DFT results

- (100) MgCd2Hg2S5 surface (No. 44), 8.2 Å film: PBEsol+D3 electron affinity χ 4.4 eV
- MgZn7SeTe7 (No. 25): optPBE-vdW electron effective mass 0.09 mₑ
- Zr5Sn3S (No. 193): OFR2 mean density of states in a window of roughly ±0.4 eV centred on EF 0.508 states/eV per atom
- HfTa3Mn8 (No. 156): r2SCAN (remark: doubtful: the cells may be in different spin or electronic states, so their differences needn't come from the stated change) mean density of states in a window of roughly ±0.4 eV centred on EF 0.891 states/eV per atom, spin polarization around the Fermi energy -2.82 %
- CoNi2CuPt (No. 5): r2SCAN magnetization M 0.7 μB/atom
- GdYNb2O8 (No. 119): HSE06 (remark: doubtful: it includes the strain energy of another functional's geometry) formation energy referenced to the I41/amd phases of GdNbO4 and YNbO4 1.415 meV/atom
- Hf2Mn3Ga (No. 166), Zr_Hf center, 1 in 8: r2SCAN lattice constant a 4.882 Å, lattice parameter c 12.51 Å, average distance from the dopant site to its 16 nearest neighbors 2.949 Å, volume change per atom 0.268 %
- Mg4In3 (No. 176): LDA (remark: doubtful: it includes the strain energy of another functional's geometry) E_f -0.1 eV per atom
- Pd5Sn (Cmme), (110) surface, 6.8 Å film: PBEsol mean density of states in a window of roughly ±0.2 eV centred on EF 1.044 states/eV per atom
- ZrMn6AlIn4Sn (P-6m2): BEEF-vdW mean density of states in a window of roughly ±0.4 eV centred on EF 1.007 states/eV per atom, spin polarization around the Fermi energy -38.26 %, max. atomic spin moment ms 2.912 Bohr magnetons
- In8SiGe3O4 (No. 5): SevenNet-l3i5 (machine-learned potential) volume per atom 23 Å3/atom
- (100) YbMn2Ge2 surface (No. 139), 7.8 Å film: PBEsol (remark: doubtful) mean density of states in a window of roughly ±0.2 eV centred on EF 1.207 states/eV per atom